The reaction Hf(OiPr)4 → Hf(OiPr)3* + OiPr* (Hf(OiPr)4 = tetraisopropoxohafnium) on amorphous HfO2 with 6.7 OH/nm² (in-plane cell area 2.39 nm²) was studied in optB88-vdW//r2SCAN+rVV10 (remark: not checked against measurements; one patch of a glass that a learned potential made; other bonds change too), where its E(adsorbed products) − E(separated reactants) equals -2.73 eV.
Within transition-state theory on rev-vdW-DF2//r2SCAN+rVV10, the reaction Ru(acac)3 → Ru(acac)2* + acac* (Ru(acac)3 = tris(acetylacetonato)ruthenium) at a full inhibitor layer of acetic acid (bound by AcOH → C2H3O2* + ½ H2; 7.6 per nm²) on bare ruthenium(0001) (in-plane cell area 1.57 nm², pressure of the gas 10 Pa) (remark: not checked against measurements; a surface atom is drawn up, over an unknown barrier; from a constrained structure, not a true saddle; the final products' energy is unknown; with estimated vibrations) is found to have a log10 of the net turnover frequency in s⁻¹ at 150 °C, neglecting competing reactions of -69.1, a log10 of the net turnover frequency in s⁻¹ at 250 °C, neglecting competing reactions of -57.3 and a log10 of the net turnover frequency in s⁻¹ at 350 °C, neglecting competing reactions of -49.3.
The reaction [C5H7O2]* + Mo(CO)6 → [C5H7O2]Mo(CO)5* + CO at a full inhibitor layer of acetylacetone (enol) (bound by Hacac → C5H7O2* + ½ H2; 3.4 per nm²), less one molecule per cell, on TiN (100), bare (in-plane cell area 1.78 nm², pressure of the gas 10 Pa) was studied in transition-state theory on r2SCAN+rVV10 (remark: not checked against measurements; from a constrained structure, not a true saddle; with estimated vibrations), where its log10 of the first-order pre-exponential factor for reaction of the adsorbed species in s⁻¹ at 250 °C equals 10.6 and its log10 of the rate constant from the adsorbed state in s⁻¹ at 250 °C equals -9.8.
The reaction O-H* + Ru(EtCp)2 → O-Ru(EtCp)* + EtCpH (Ru(EtCp)2 = bis(ethylcyclopentadienyl)ruthenium) at a full inhibitor layer of benzoic acid (bound by PhCOOH + OH* → C7H5O2* + H2O; 3.4 per nm²) on amorphous SiO2 with 4.1 OH/nm² (in-plane cell area 1.45 nm², pressure of the gas 10 Pa) was studied in transition-state theory on r2SCAN+rVV10 (remark: not checked against measurements; from a constrained structure, not a true saddle; one patch of a glass that a learned potential made; the final products' energy is unknown; the slab has a lower form; with estimated vibrations), where its log10 of the net turnover frequency in s⁻¹ at 150 °C, neglecting competing reactions equals -78.1, its log10 of the net turnover frequency in s⁻¹ at 250 °C, neglecting competing reactions equals -63.8 and its log10 of the net turnover frequency in s⁻¹ at 350 °C, neglecting competing reactions equals -54.1.
Within transition-state theory on rev-vdW-DF2//r2SCAN+rVV10, (cyclopentadienyl)tris(dimethylamido)zirconium adsorbed on a full inhibitor layer of butanethiol (bound by BuSH → C4H9S* + ½ H2; 6.1 per nm²) on bare W(110) (1.48 nm² cell, gas at 10 Pa) (remark: not checked against measurements; with estimated vibrations) is found to have a lg θeq for molecular adsorption at 250 °C, with no reactions considered of -11.7.
The reaction Ru(EtCp)2 → Ru(EtCp)* + EtCp* (Ru(EtCp)2 = bis(ethylcyclopentadienyl)ruthenium) at a full inhibitor layer of imidazole (bound by imidazole → C3H3N2* + ½ H2; 6.1 per nm²) on bare Cu(111) (1.48 nm² cell) was studied in optB88-vdW//r2SCAN+rVV10 (remark: not checked against measurements; a surface atom is drawn up, over an unknown barrier; from a constrained structure, not a true saddle), where its ΔE‡ relative to the separated reactants equals 3.46 eV and its transition-state energy relative to the adsorbed state equals 4.30 eV.